DFT results

crystal & symmetry & system & theory & remark & work function φ [eV] \\
\hline
Sr2BiF2 & - & (101) film, about 8 Å thick (on the ordered crystal's own axes), with Cl for the outermost F & DFT-PBEsol & - & 2.9 \\
Zr4NbC4 & I4/m, no. 87 & (001) face, thickness t = 9.3 Å & MGGAC & - & 3.4 \\
V4WRu & Cmmm & (100) surface, 8.4 Å film & DFT-HSE06 & - & 4.7 \\
Au3Sn3Bi & R-3, no. 148 & (0001) face, thickness t = 12.1 Å & DFT-PBEsol & - & 4.3 \\
TiAu4 & I4/m & (101) surface, 16.9 Å film & SOGGA & - & 5.1 \\
Zr3Al2 & P4_2/mnm, no. 136 & (100) face, thickness t = 7.6 Å & DFT-r2SCAN & - & 3.6 \\
Hf4RuRh3 & I4/mmm, no. 139 & (100) face, thickness t = 9.0 Å & DFT-r2SCAN & - & 4.2 \\
Ru3Ga2Al & Cmmm, no. 65 & (100) face, thickness t = 4.2 Å & DFT-HSE06 & - & 4.7 \\
ordered CoGa0.5Al0.5 & - & (110) surface slab, thickness ~8 Å, Mn replacing the outermost Al atoms & DFT-r2SCAN & doubtful & 4.7 \\
TaRuRhGa & I-4m2, no. 119 & (100) face, thickness t = 6.2 Å & TM & - & 4.6 \\
Co2PdNi2 & I4/mmm & (101) surface, 10.0 Å film & DFT-PBEsol & - & 4.6 \\
RuIrCo3 & - & (010) surface slab, ~7 Å thick, indexed on the ordered crystal's axes, outermost Co replaced by Ni & DFT-PBEsol & - & 5.1 \\